Relaxed structures from a DFT study of these cases:
- tricarbonyl(trimethylenemethane)ruthenium adsorbed on a full inhibitor layer of butanoic acid (bound by nPrCOOH → C4H7O2* + ½ H2; 6.1 per nm²) on bare Cu(111)
- the reaction Ru(tmm)(CO)3 → Ru(tmm)(CO)2* + CO* (Ru(tmm)(CO)3 = tricarbonyl(trimethylenemethane)ruthenium) at a full inhibitor layer of butanoic acid (bound by nPrCOOH → C4H7O2* + ½ H2; 6.1 per nm²) on bare Cu(111)
- the reaction Ru(tmm)(CO)3 → Ru(CO)3* + tmm* (Ru(tmm)(CO)3 = tricarbonyl(trimethylenemethane)ruthenium) at a full inhibitor layer of butanoic acid (bound by nPrCOOH → C4H7O2* + ½ H2; 6.1 per nm²) on bare Cu(111)
- the reaction [C4H7O2]* + Ru(tmm)(CO)3 → [C4H7O2]Ru(tmm)(CO)2* + CO (Ru(tmm)(CO)3 = tricarbonyl(trimethylenemethane)ruthenium) at a full inhibitor layer of butanoic acid (bound by nPrCOOH → C4H7O2* + ½ H2; 6.1 per nm²) on bare Cu(111)
- tricarbonyl(trimethylenemethane)ruthenium adsorbed on a full inhibitor layer of butanoic acid (bound by nPrCOOH → C4H7O2* + ½ H2; 6.1 per nm²), less one molecule per cell, on bare Cu(111)
- the reaction Ru(tmm)(CO)3 → Ru(tmm)(CO)2* + CO* (Ru(tmm)(CO)3 = tricarbonyl(trimethylenemethane)ruthenium) at a full inhibitor layer of butanoic acid (bound by nPrCOOH → C4H7O2* + ½ H2; 6.1 per nm²), less one molecule per cell, on bare Cu(111)
- the reaction Ru(tmm)(CO)3 → Ru(CO)3* + tmm* (Ru(tmm)(CO)3 = tricarbonyl(trimethylenemethane)ruthenium) at a full inhibitor layer of butanoic acid (bound by nPrCOOH → C4H7O2* + ½ H2; 6.1 per nm²), less one molecule per cell, on bare Cu(111)
- the reaction [C4H7O2]* + Ru(tmm)(CO)3 → [C4H7O2]Ru(tmm)(CO)2* + CO (Ru(tmm)(CO)3 = tricarbonyl(trimethylenemethane)ruthenium) at a full inhibitor layer of butanoic acid (bound by nPrCOOH → C4H7O2* + ½ H2; 6.1 per nm²), less one molecule per cell, on bare Cu(111)

They can include metastable forms and reference structures, such as a clean host or a free molecule. Learned potentials proposed many of the starting structures, and made any amorphous part.

A slab (C43Cu108H69O21Ru), relaxed in r2SCAN+rVV10 with the first 54 atoms held:
242
Lattice="13.0813 0 0 -6.5407 11.3288 0 0 0 32.5" pbc="T T F"
Cu 2.907 0 6
Cu 7.267 0 6
Cu 11.628 0 6
Cu 0.727 1.259 6
Cu 5.087 1.259 6
Cu 9.448 1.259 6
Cu -1.454 2.518 6
Cu 2.907 2.518 6
Cu 7.267 2.518 6
Cu 0.727 3.776 6
Cu 5.087 3.776 6
Cu 9.448 3.776 6
Cu -1.454 5.035 6
Cu 2.907 5.035 6
Cu 7.267 5.035 6
Cu -3.634 6.294 6
Cu 0.727 6.294 6
Cu 5.087 6.294 6
Cu -1.454 7.553 6
Cu 2.907 7.553 6
Cu 7.267 7.553 6
Cu -3.634 8.811 6
Cu 0.727 8.811 6
Cu 5.087 8.811 6
Cu -5.814 10.07 6
Cu -1.453 10.07 6
Cu 2.907 10.07 6
Cu 1.454 0 8.056
Cu 5.814 0 8.056
Cu 10.174 0 8.056
Cu -0.727 1.259 8.056
Cu 3.634 1.259 8.056
Cu 7.994 1.259 8.056
Cu 1.454 2.518 8.056
Cu 5.814 2.518 8.056
Cu 10.174 2.518 8.056
Cu -0.727 3.776 8.056
Cu 3.634 3.776 8.056
Cu 7.994 3.776 8.056
Cu -2.907 5.035 8.056
Cu 1.454 5.035 8.056
Cu 5.814 5.035 8.056
Cu -0.727 6.294 8.056
Cu 3.634 6.294 8.056
Cu 7.994 6.294 8.056
Cu -2.907 7.553 8.056
Cu 1.454 7.553 8.056
Cu 5.814 7.553 8.056
Cu -5.087 8.811 8.056
Cu -0.727 8.811 8.056
Cu 3.634 8.811 8.056
Cu -2.907 10.07 8.056
Cu 1.454 10.07 8.056
Cu 5.814 10.07 8.056
Cu 2.161 1.248 10.11
Cu 6.521 1.233 10.108
Cu 10.886 1.211 10.103
Cu -0.01 2.506 10.072
Cu 4.335 2.507 10.141
Cu 8.733 2.508 10.114
Cu 10.888 3.74 10.096
Cu 6.517 3.775 10.1
Cu 0.01 5.033 10.099
Cu 4.336 4.996 10.125
Cu -2.202 6.292 10.087
Cu 2.186 6.295 10.145
Cu 6.55 6.276 10.111
Cu 0.005 7.532 10.09
Cu 4.354 7.547 10.102
Cu -2.213 8.797 10.075
Cu 2.2 8.8 10.096
Cu 6.536 8.801 10.112
Cu -4.391 10.061 10.134
Cu 0.01 10.075 10.098
Cu 4.37 10.077 10.071
Cu -2.187 11.296 10.08
Cu 2.168 11.315 10.118
Cu 6.512 11.294 10.11
Cu 2.166 3.76 10.156
Cu 8.707 5.013 10.151
Cu 8.703 7.528 10.157
Cu 7.249 2.499 12.048
Cu -1.477 5.032 12.041
Cu 0.703 1.213 12.058
Cu 5.101 1.209 12.113
Cu 9.426 1.244 12.122
Cu 11.597 2.464 12.058
Cu 0.652 3.79 12.141
Cu 5.056 6.281 12.061
Cu -1.447 7.527 12.073
Cu -3.652 8.811 12.141
Cu 0.795 8.823 12.061
Cu 5.093 8.848 12.071
Cu -1.408 10.018 12.064
Cu 2.953 10.099 12.085
Cu -3.631 11.314 12.103
Cu 2.829 2.508 12.213
Cu 5.07 3.725 12.202
Cu 9.46 3.743 12.197
Cu 2.899 5.029 12.184
Cu 7.233 5.009 12.17
Cu -3.628 6.285 12.184
Cu 0.697 6.31 12.174
Cu 7.205 7.543 12.178
Cu 2.908 7.559 12.206
Cu 7.246 10.094 12.181
Cu 0.729 11.317 12.251
O -0.572 1.512 13.62
O -1.154 8.739 13.745
O 4.201 9.783 13.692
O 4.081 0.411 13.767
O 9.441 1.044 14.035
O 0.265 3.527 14.097
O 9.836 3.889 14.145
O 7.11 4.911 14.121
O 2.715 5.137 14.109
O -3.259 6.136 14.119
O 0.766 6.259 14.132
O 6.934 7.792 14.106
O -3.344 8.944 14.102
O 2.757 2.143 14.239
O 5.332 3.55 14.169
O 3.035 7.947 14.2
O 7.192 10.021 14.156
O 7.336 0.303 14.277
C -0.08 2.376 14.441
C -2.177 8.812 14.52
C 3.759 8.913 14.527
C 3.563 1.263 14.591
C 8.419 0.771 14.728
C 6.255 4.21 14.724
C 9.854 5.02 14.707
C 1.736 5.675 14.694
C 7.197 8.883 14.697
H 0.745 1.089 15.845
H 11.461 0.644 15.921
H 5.058 1.691 15.881
C 0.064 1.942 15.86
H 0.073 7.999 15.945
C 4.097 1.177 15.989
C -1.939 8.718 15.997
C 4.192 9.039 15.958
H -0.063 9.728 15.972
H 4.839 8.171 16.132
H 4.808 9.932 16.07
H 4.358 0.139 16.202
C 8.595 1.073 16.203
H 8.913 2.122 16.236
H 11.066 2.306 16.216
C 6.392 4.145 16.228
H -1.073 4.316 16.22
C 9.989 5.052 16.208
C 1.709 5.57 16.198
H -1.181 6.046 16.184
H -4.658 8.067 16.164
C 7.565 8.745 16.157
H 7.361 6.038 16.267
H -2.376 7.765 16.312
H -4.406 10.554 16.323
H 0.535 2.74 16.435
H 7.264 3.512 16.429
H 1.149 4.653 16.413
H 3.635 4.682 16.386
C -0.483 8.818 16.408
H 9.48 0.518 16.521
C 11.804 1.535 16.451
H -2.547 9.486 16.482
H 9.549 4.144 16.631
C -1.629 5.157 16.633
H 9.435 5.91 16.594
H 1.115 6.39 16.606
H 3.63 6.406 16.606
H 5.521 3.648 16.654
H 6.766 8.209 16.672
H 3.012 2.819 16.831
C 3.076 5.497 16.848
H 5.699 6.094 16.786
H 2.443 8.129 16.803
H 2.411 9.87 16.841
H -6.067 10.682 16.845
H 6.598 1.436 16.886
C 6.62 5.51 16.865
C -5.191 10.032 16.877
C 3.065 9.007 16.983
C 3.298 1.805 17.117
H 0.585 11.125 17.116
C 7.457 0.832 17.171
H 2.366 1.255 17.264
C -0.344 8.809 17.923
C 11.866 1.323 17.955
C -1.507 5.188 18.148
H 12.534 0.505 18.236
H 0.694 8.903 18.241
H 5.003 2.398 18.337
C 7.053 5.41 18.319
H -0.738 7.883 18.349
C -4.778 9.789 18.322
H 10.882 1.098 18.371
C 4.088 1.807 18.42
H 8.009 4.885 18.407
C 2.972 5.322 18.355
C 3.632 8.994 18.395
H -3.934 9.094 18.382
H -0.901 9.637 18.374
H -0.847 2.223 18.454
H -0.467 5.296 18.468
C 7.871 1.165 18.599
H -1.903 4.266 18.586
H 2.43 4.404 18.607
H -2.078 6.018 18.574
H 4.247 8.103 18.556
H 4.262 9.868 18.575
H 4.384 0.79 18.697
H 8.22 2.201 18.675
H 3.954 5.266 18.829
H 2.431 6.156 18.811
H 7.176 6.399 18.769
H -4.48 10.713 18.821
H 8.684 0.517 18.938
H 6.326 4.861 18.922
H 7.481 9.354 18.897
H 3.502 2.217 19.244
H 2.849 9 19.155
H 7.04 1.044 19.296
H 1.212 1.353 19.852
H 0.125 3.528 19.915
O 10.622 0.003 20.857
C 1.477 1.458 20.897
C 0.191 3.53 21.002
C 9.564 3.903 21.185
O 8.505 4.319 21.228
H 2.239 0.784 21.269
C 11.428 0.649 21.379
Cu 11.199 3.223 21.375
H 0.125 4.535 21.426
C 1.303 2.733 21.525
Ru -0.283 1.608 22.224
C 1.534 2.807 22.921
H 2.297 2.181 23.365
C -0.093 0.273 23.528
H 1.27 3.708 23.46
O 6.584 10.789 24.333

A slab (C43Cu108H69O21Ru), relaxed in r2SCAN+rVV10 with the first 54 atoms held:
242
Lattice="13.0813 0 0 -6.5407 11.3288 0 0 0 32.5" pbc="T T F"
Cu 2.907 0 6
Cu 7.267 0 6
Cu 11.628 0 6
Cu 0.727 1.259 6
Cu 5.087 1.259 6
Cu 9.448 1.259 6
Cu -1.454 2.518 6
Cu 2.907 2.518 6
Cu 7.267 2.518 6
Cu 0.727 3.776 6
Cu 5.087 3.776 6
Cu 9.448 3.776 6
Cu -1.454 5.035 6
Cu 2.907 5.035 6
Cu 7.267 5.035 6
Cu -3.634 6.294 6
Cu 0.727 6.294 6
Cu 5.087 6.294 6
Cu -1.454 7.553 6
Cu 2.907 7.553 6
Cu 7.267 7.553 6
Cu -3.634 8.811 6
Cu 0.727 8.811 6
Cu 5.087 8.811 6
Cu -5.814 10.07 6
Cu -1.453 10.07 6
Cu 2.907 10.07 6
Cu 1.454 0 8.056
Cu 5.814 0 8.056
Cu 10.174 0 8.056
Cu -0.727 1.259 8.056
Cu 3.634 1.259 8.056
Cu 7.994 1.259 8.056
Cu 1.454 2.518 8.056
Cu 5.814 2.518 8.056
Cu 10.174 2.518 8.056
Cu -0.727 3.776 8.056
Cu 3.634 3.776 8.056
Cu 7.994 3.776 8.056
Cu -2.907 5.035 8.056
Cu 1.454 5.035 8.056
Cu 5.814 5.035 8.056
Cu -0.727 6.294 8.056
Cu 3.634 6.294 8.056
Cu 7.994 6.294 8.056
Cu -2.907 7.553 8.056
Cu 1.454 7.553 8.056
Cu 5.814 7.553 8.056
Cu -5.087 8.811 8.056
Cu -0.727 8.811 8.056
Cu 3.634 8.811 8.056
Cu -2.907 10.07 8.056
Cu 1.454 10.07 8.056
Cu 5.814 10.07 8.056
Cu 6.529 1.243 10.05
Cu 10.893 1.221 10.14
Cu 2.166 1.256 10.128
Cu -0.012 2.509 10.079
Cu 4.326 2.539 10.116
Cu 8.737 2.497 10.136
Cu 6.524 3.742 10.083
Cu -0.003 5.024 10.146
Cu 4.353 5.035 10.14
Cu 8.722 4.994 10.058
Cu -2.146 6.268 10.111
Cu 2.179 6.294 10.148
Cu 6.525 6.299 10.097
Cu 0.002 7.548 10.142
Cu 4.342 7.529 10.149
Cu 8.708 7.527 10.061
Cu -2.211 8.781 10.09
Cu 6.519 8.801 10.109
Cu -4.397 10.059 10.116
Cu 0.007 10.056 10.102
Cu 4.358 10.069 10.06
Cu -2.206 11.305 10.053
Cu 2.184 11.321 10.104
Cu 6.509 11.297 10.101
Cu 10.905 3.746 10.155
Cu 2.18 3.762 10.156
Cu 2.161 8.788 10.156
Cu 5.065 1.224 11.995
Cu 7.281 5.011 12.02
Cu 9.427 6.246 12.008
Cu -1.489 10.063 12.043
Cu 7.244 0.006 12.102
Cu 0.708 1.201 12.052
Cu 7.229 2.49 12.092
Cu 11.623 2.467 12.131
Cu 0.727 3.758 12.128
Cu 7.278 7.538 12.131
Cu -1.501 7.553 12.148
Cu -3.66 8.753 12.104
Cu 5.088 8.852 12.076
Cu 2.925 10.121 12.063
Cu -3.653 11.272 12.112
Cu 9.473 1.252 12.189
Cu 5.105 3.748 12.163
Cu 9.407 3.755 12.193
Cu -1.483 5.005 12.22
Cu 2.928 5.031 12.164
Cu 0.711 6.314 12.159
Cu 5.129 6.307 12.196
Cu 0.704 8.868 12.226
Cu 7.2 10.083 12.152
Cu 2.931 2.458 12.271
Cu 2.91 7.568 12.257
O 4.195 9.857 13.605
O -0.474 1.537 13.694
O 7.064 1.079 13.836
O 8.314 8.055 13.868
O -1.643 7.993 14.05
O -3.132 11.139 14.003
O 0.702 3.401 14.067
O 5.647 3.854 14.06
O 9.174 4.319 14.118
O 2.811 5.194 14.086
O 5.694 6.1 14.096
O 0.844 6.275 14.088
O 9.269 1.221 14.195
O 3.289 2.038 14.243
O -1.749 4.921 14.184
O 0.269 9.168 14.176
O 7.155 9.948 14.156
O 3.163 7.995 14.279
C 0.216 2.322 14.454
C 3.719 9.078 14.526
C 8.085 1.239 14.6
C 5.838 4.965 14.633
C -5.196 9.029 14.59
C 3.568 0.889 14.663
C 10.192 4.809 14.701
C 1.815 5.708 14.661
C -0.715 8.569 14.691
H 5.282 0.562 15.747
H 1.065 1.014 15.865
C 0.419 1.899 15.873
H -3.136 6.468 15.905
C 3.873 9.629 15.912
H -3.836 9.776 15.924
H 3.229 10.519 15.932
C 4.226 0.697 16.007
H 7.214 4.265 16.044
C -4.691 9.097 16.006
H 4.89 10.023 15.965
H 11.767 0.667 16.073
C 7.763 1.453 16.055
H 6.892 2.113 16.086
C 6.32 4.896 16.061
C -3.081 5.386 16.086
H 11.454 2.361 16.232
C 1.746 5.621 16.161
H 7.467 6.675 16.19
C -0.827 8.456 16.193
H 3.334 4.242 16.297
H -4.284 8.129 16.296
H 7.422 0.485 16.437
H 0.946 2.698 16.397
H 9.307 2.87 16.413
H 0.938 4.912 16.376
H -0.551 7.415 16.396
H -2.637 11.066 16.417
C 12.161 1.581 16.518
H 9.036 5.073 16.482
H 1.416 6.59 16.545
H 5.773 6.909 16.481
H -1.887 8.534 16.452
H 4.518 2.707 16.63
H 5.573 4.343 16.637
H -1.016 5.388 16.626
H 3.812 5.897 16.576
H 1.019 9.451 16.608
C 6.607 6.238 16.695
H 6.949 10.532 16.68
C 3.036 5.163 16.799
H 9.709 1.244 16.894
C 8.905 1.979 16.898
C 4.077 1.798 17.036
H 2.601 8.259 16.975
C 0.015 9.396 17.033
H -0.404 10.4 16.97
C -1.966 5.109 17.083
H 4.3 7.909 17.121
C 3.579 8.727 17.094
C 7.415 9.618 17.051
H 3.017 2.019 17.198
H 6.607 8.894 17.186
H -1.91 4.036 17.287
C -0.832 1.483 18.029
H 5.803 1.235 18.227
C 6.842 6.135 18.194
H -2.274 6.931 18.224
H -0.107 0.73 18.346
C 8.5 2.293 18.33
C 2.907 4.948 18.297
H -4.256 10.701 18.292
C 4.736 1.426 18.358
H 7.671 3.006 18.368
H 7.674 5.464 18.422
C -2.188 5.855 18.391
C 3.65 9.511 18.396
C -4.97 9.878 18.381
H 2.933 10.338 18.399
H 11.292 1.22 18.479
H -0.514 2.437 18.459
H 2.15 4.191 18.519
C 0.065 8.97 18.494
H 4.641 9.948 18.539
H 7.07 7.105 18.64
H 0.514 7.978 18.602
H 3.844 4.606 18.743
H 5.958 5.739 18.701
H -4.416 8.996 18.716
H 4.292 0.52 18.78
H 2.613 5.868 18.813
H 8.187 1.393 18.867
H 9.34 2.727 18.881
H -3.109 5.525 18.879
H -0.94 8.923 18.923
H 4.626 2.222 19.097
H -1.364 5.695 19.091
H 0.649 9.667 19.097
H -5.68 10.138 19.169
H 3.438 8.885 19.264
H 1.597 1.835 19.66
H 0.25 3.895 19.858
C 1.905 1.96 20.691
O 11.197 0.11 20.901
C 0.406 3.881 20.936
H 2.756 1.37 21.01
C 11.979 0.822 21.372
C 1.632 3.196 21.356
C 9.811 3.955 21.39
H 0.276 4.867 21.39
Cu -1.587 3.379 21.481
O 8.734 4.315 21.461
Ru 0.225 1.901 22.137
C 1.951 3.274 22.734
H 2.807 2.729 23.11
H 1.629 4.131 23.312
C 0.641 0.573 23.394
O -5.628 11.094 24.169

A slab (C43Cu108H69O21Ru, net moment 1 μB), relaxed in r2SCAN+rVV10 with the first 54 atoms held:
242
Lattice="13.0813 0 0 -6.5407 11.3288 0 0 0 32.5" pbc="T T F"
Cu 2.907 0 6
Cu 7.267 0 6
Cu 11.628 0 6
Cu 0.727 1.259 6
Cu 5.087 1.259 6
Cu 9.448 1.259 6
Cu -1.454 2.518 6
Cu 2.907 2.518 6
Cu 7.267 2.518 6
Cu 0.727 3.776 6
Cu 5.087 3.776 6
Cu 9.448 3.776 6
Cu -1.454 5.035 6
Cu 2.907 5.035 6
Cu 7.267 5.035 6
Cu -3.634 6.294 6
Cu 0.727 6.294 6
Cu 5.087 6.294 6
Cu -1.454 7.553 6
Cu 2.907 7.553 6
Cu 7.267 7.553 6
Cu -3.634 8.811 6
Cu 0.727 8.811 6
Cu 5.087 8.811 6
Cu -5.814 10.07 6
Cu -1.453 10.07 6
Cu 2.907 10.07 6
Cu 1.454 0 8.056
Cu 5.814 0 8.056
Cu 10.174 0 8.056
Cu -0.727 1.259 8.056
Cu 3.634 1.259 8.056
Cu 7.994 1.259 8.056
Cu 1.454 2.518 8.056
Cu 5.814 2.518 8.056
Cu 10.174 2.518 8.056
Cu -0.727 3.776 8.056
Cu 3.634 3.776 8.056
Cu 7.994 3.776 8.056
Cu -2.907 5.035 8.056
Cu 1.454 5.035 8.056
Cu 5.814 5.035 8.056
Cu -0.727 6.294 8.056
Cu 3.634 6.294 8.056
Cu 7.994 6.294 8.056
Cu -2.907 7.553 8.056
Cu 1.454 7.553 8.056
Cu 5.814 7.553 8.056
Cu -5.087 8.811 8.056
Cu -0.727 8.811 8.056
Cu 3.634 8.811 8.056
Cu -2.907 10.07 8.056
Cu 1.454 10.07 8.056
Cu 5.814 10.07 8.056
Cu 2.16 1.248 10.11
Cu 6.52 1.233 10.107
Cu 10.886 1.211 10.103
Cu -0.01 2.506 10.071
Cu 4.335 2.506 10.141
Cu 8.733 2.508 10.114
Cu 10.887 3.74 10.096
Cu 6.517 3.775 10.1
Cu 0.01 5.032 10.098
Cu 4.336 4.996 10.125
Cu -2.203 6.292 10.087
Cu 2.186 6.295 10.146
Cu 6.55 6.276 10.111
Cu 0.005 7.532 10.089
Cu 4.353 7.547 10.102
Cu -2.213 8.797 10.075
Cu 2.2 8.8 10.096
Cu 6.536 8.801 10.112
Cu -4.391 10.06 10.134
Cu 0.009 10.075 10.098
Cu 4.37 10.077 10.071
Cu -2.187 11.296 10.08
Cu 2.167 11.315 10.118
Cu 6.511 11.294 10.11
Cu 2.165 3.76 10.156
Cu 8.706 5.013 10.152
Cu 8.703 7.528 10.157
Cu 7.249 2.5 12.047
Cu -1.477 5.031 12.039
Cu 0.702 1.213 12.058
Cu 5.101 1.209 12.112
Cu 9.425 1.245 12.123
Cu 11.597 2.463 12.058
Cu 0.651 3.789 12.141
Cu 5.055 6.281 12.061
Cu -1.447 7.528 12.073
Cu -3.652 8.812 12.141
Cu 0.795 8.823 12.06
Cu 5.092 8.848 12.071
Cu -1.409 10.018 12.063
Cu 2.952 10.099 12.085
Cu -3.631 11.315 12.103
Cu 2.828 2.508 12.212
Cu 5.069 3.725 12.201
Cu 9.46 3.743 12.197
Cu 2.898 5.029 12.184
Cu 7.233 5.01 12.17
Cu -3.628 6.285 12.186
Cu 0.695 6.309 12.174
Cu 7.204 7.544 12.178
Cu 2.907 7.559 12.206
Cu 7.245 10.094 12.182
Cu 0.729 11.317 12.251
O -0.574 1.51 13.622
O -1.155 8.74 13.747
O 4.197 9.783 13.693
O 4.081 0.411 13.768
O 9.439 1.047 14.038
O 0.264 3.525 14.098
O 9.835 3.889 14.148
O 7.111 4.912 14.122
O 2.706 5.14 14.109
O -3.242 6.136 14.119
O 0.753 6.256 14.133
O 6.935 7.791 14.108
O -3.345 8.944 14.104
O 2.756 2.143 14.24
O 5.331 3.552 14.17
O 3.031 7.948 14.202
O 7.189 10.021 14.157
O 7.336 0.299 14.28
C -0.082 2.375 14.442
C -2.178 8.813 14.522
C 3.755 8.913 14.528
C 3.562 1.263 14.591
C 8.417 0.771 14.73
C 6.255 4.211 14.724
C 9.86 5.019 14.708
C 1.727 5.675 14.695
C 7.196 8.883 14.698
H 0.743 1.088 15.848
H 11.457 0.646 15.922
H 5.057 1.694 15.882
C 0.062 1.941 15.861
H 0.069 7.997 15.947
C 4.098 1.178 15.989
C -1.941 8.72 15.998
C 4.19 9.039 15.959
H -0.063 9.726 15.972
H 4.837 8.172 16.133
H 4.805 9.933 16.07
H 4.359 0.14 16.202
C 8.593 1.073 16.206
H 8.91 2.121 16.239
H 11.064 2.308 16.218
C 6.39 4.147 16.229
H -1.072 4.315 16.22
C 9.991 5.051 16.21
C 1.702 5.57 16.199
H -1.181 6.045 16.191
H -4.658 8.068 16.165
C 7.565 8.745 16.158
H 7.357 6.04 16.265
H -2.38 7.766 16.315
H -4.407 10.554 16.322
H 0.533 2.74 16.436
H 7.262 3.514 16.431
H 1.143 4.652 16.415
H 3.629 4.681 16.384
C -0.485 8.817 16.409
H 9.477 0.517 16.523
C 11.801 1.536 16.453
H -2.547 9.489 16.483
H 9.549 4.143 16.631
C -1.629 5.155 16.637
H 9.436 5.91 16.595
H 1.109 6.39 16.609
H 3.625 6.405 16.603
H 5.518 3.651 16.654
H 6.766 8.209 16.674
H 3.01 2.819 16.831
C 3.071 5.497 16.846
H 5.696 6.096 16.786
H 2.442 8.129 16.806
H 2.409 9.869 16.843
H -6.068 10.683 16.844
H 6.597 1.438 16.89
C 6.617 5.512 16.864
C -5.192 10.032 16.877
C 3.063 9.007 16.985
C 3.297 1.805 17.116
H 0.579 11.125 17.114
C 7.454 0.831 17.172
H 2.365 1.254 17.263
C -0.346 8.809 17.924
C 11.863 1.322 17.956
H 12.528 0.501 18.236
C -1.505 5.179 18.152
H 0.693 8.902 18.242
H 5 2.399 18.339
C 7.053 5.413 18.317
C -4.778 9.792 18.323
H 10.879 1.1 18.372
C 4.086 1.806 18.421
H 8.007 4.885 18.401
C 2.969 5.323 18.354
H -0.741 7.884 18.351
C 3.631 8.995 18.397
H -3.935 9.097 18.383
H -0.902 9.638 18.375
H -0.845 2.22 18.456
H -0.465 5.285 18.471
C 7.869 1.159 18.601
H -1.902 4.255 18.585
H 2.429 4.405 18.607
H -2.075 6.009 18.582
H 4.247 8.105 18.557
H 4.26 9.87 18.577
H 4.383 0.789 18.696
H 8.217 2.195 18.68
H 3.953 5.267 18.826
H 2.429 6.157 18.81
H 7.181 6.401 18.766
H -4.479 10.717 18.819
H 8.682 0.51 18.938
H 6.326 4.865 18.922
H 7.48 9.36 18.899
H 3.499 2.214 19.244
H 2.848 8.999 19.157
H 7.037 1.036 19.298
H 1.197 1.34 19.861
H 0.135 3.526 19.933
O 10.675 0.009 20.871
C 1.478 1.445 20.901
C 0.221 3.535 21.019
C 9.599 3.94 21.183
O 8.543 4.359 21.179
H 2.238 0.763 21.264
C 11.466 0.665 21.402
Cu -1.853 3.253 21.391
H 0.18 4.542 21.437
C 1.328 2.72 21.527
Ru -0.264 1.632 22.268
C 1.577 2.799 22.921
H 2.34 2.168 23.357
H 1.337 3.71 23.455
C -0.072 0.288 23.566
O 6.595 10.798 24.364
